r²SCAN predicts that a neutral As-on-In antisite defect (site 5 of 5) in In<sub>5</sub>GaP<sub>4</sub>As<sub>2</sub> (P3m1) (36-atom simulation cell) has an average outward relaxation of the first-neighbor shell around the defect of -0.004 angstrom and a max. displacement of host atoms of 0.013 angstrom.
SevenNet-l3i5 (machine-learned potential) gives a neutral Ga vacancy (site 4 of 5) in SrAg<sub>3</sub>Ga<sub>9</sub> (P-1) (supercell size: 26 atoms, reference: pure elements) (remark: doubtful: a label or description may not fit the structure that was computed) a defect formation energy of -0.20 eV.
vdW-DF-C09 gives the Mg<sub>2</sub>LaY<sub>2</sub> (001) surface (Cmcm) (thickness t = 8.2 Å) a workfunction of 2.69 eV.
GGA-PBEsol gives the Ag<sub>2</sub>SnS<sub>2</sub>Te (100) surface (Cmc2<sub>1</sub>) (thickness t = 6.1 Å) a specific surface energy of 0.21 J m⁻².